Simulation summary

| compound | symmetry | method | result | experiment |
|---|---|---|---|---|
| K₃BS₃ | R3m | r2SCAN | density 1.78 g/cm³ | - |
| TiMoS2 | P-3m1 | PBE | density 5.90 g/cm³; energy above competing phases 199 meV/atom; cohesive energy 5.32 eV/atom; states at Fermi level 0.66 per eV per atom | - |
| Li₃TaO₄ (lithium orthotantalate) | P6₃mc | HSE06 | density 4.91 g/cm³; energy above competing phases 28 meV/atom | - |
| Mo₃Zn | Pm3̄n | r2SCAN | density 9.79 g/cm³; cohesive energy 4.56 eV/atom; states at Fermi level 0.62 per eV per atom | - |
| YCo₃Rh₂ | P6/mmm | PBE | density 8.53 g/cm³; energy above competing phases 196 meV/atom; cohesive energy 5.29 eV/atom; states at Fermi level 1.43 per eV per atom | - |
| Pd₃Br₂Cl₄ | C2/m | r2SCAN | density 4.30 g/cm³; energy above competing phases 31 meV/atom; cohesive energy 2.80 eV/atom | - |
| Rb₂Au₃Tl | Pmma | PBE | density 8.57 g/cm³; cohesive energy 2.40 eV/atom; states at Fermi level 0.11 per eV per atom | - |
| Ba₂YTaO₆ (barium yttrium tantalate) | Fm3̄m | r2SCAN | density 7.03 g/cm³; energy above competing phases -84 meV/atom; cohesive energy 6.80 eV/atom | - |
| Fe7O12 | Im-3 | r2SCAN | density 4.94 g/cm³; energy above competing phases 116 meV/atom; cohesive energy 4.96 eV/atom | - |
| BaSiP₂ | C2/c | r²SCAN+rVV10 | density 3.59 g/cm³; cohesive energy 4.28 eV/atom | - |
| CrOF₃ (chromium oxide trifluoride) | P4₂/mnm | r²SCAN+rVV10 | density 3.65 g/cm³; energy above competing phases 282 meV/atom; cohesive energy 4.09 eV/atom; states at Fermi level 0.59 per eV per atom | - |
| cubic perovskite CsHgF₃ | - | r²SCAN+rVV10 | density 6.85 g/cm³; energy above competing phases -21 meV/atom; cohesive energy 3.09 eV/atom | - |
| Ti₃Re₃Si₂B | P6̄ | r2SCAN | density 10.41 g/cm³; energy above competing phases 85 meV/atom; cohesive energy 6.50 eV/atom; states at Fermi level 0.40 per eV per atom | - |
| Zr₃Al₃C₅ | R3m | r2SCAN | density 5.11 g/cm³; energy above competing phases 29 meV/atom; cohesive energy 6.65 eV/atom; states at Fermi level 0.09 per eV per atom | Zr3Al3C5 (P63/mmc): density 5.02 g/cm³ (ceramic) |
| Ag₃F₁₄ | I4/m | PBE | density 3.28 g/cm³; energy above competing phases 68 meV/atom; cohesive energy 2.06 eV/atom; states at Fermi level 0.92 per eV per atom | - |
| Cs₂Cr₇O₁₆ | P4̄2m | r2SCAN | density 2.99 g/cm³; cohesive energy 4.98 eV/atom | - |
| CsCuO | Cmcm | r2SCAN | density 4.51 g/cm³; energy above competing phases -57 meV/atom; cohesive energy 3.54 eV/atom | - |
| ReOCl3 | P42/mnm | r2SCAN | density 4.62 g/cm³; energy above competing phases 18 meV/atom; cohesive energy 3.94 eV/atom; states at Fermi level 0.37 per eV per atom | - |
| Ag₂ZnSnS₄ (silver zinc tin sulfide) | I4̄2m | PBE | density 4.65 g/cm³; energy above competing phases 6 meV/atom; cohesive energy 3.08 eV/atom | Ag2ZnSnS4 (pirquitasite, I-4): density 4.822 g/cm³ (X-ray density, natural mineral) |
| La3VAs5 | P63/mcm | r2SCAN | density 6.70 g/cm³; energy above competing phases 76 meV/atom; cohesive energy 4.72 eV/atom; states at Fermi level 0.53 per eV per atom | - |
| TiMnPdAl | F4̄3m | r2SCAN | density 6.64 g/cm³; cohesive energy 4.36 eV/atom; states at Fermi level 1.051 per eV per atom | - |
| Na₃NiH₅ | Cmcm | r2SCAN | density 2.12 g/cm³; energy above competing phases 34 meV/atom; cohesive energy 2.39 eV/atom | - |
| monoclinic lithium manganese(III) oxide | C2/m | r²SCAN+U | density 4.22 g/cm³; energy above competing phases 15 meV/atom | LiMnO2 (orthorhombic, Pmmn): density 4.2 g/cm³ |
| Ru₂Ge | Pnma | r²SCAN+rVV10 | density 11.16 g/cm³; energy above competing phases 94 meV/atom; cohesive energy 5.91 eV/atom; states at Fermi level 0.78 per eV per atom | - |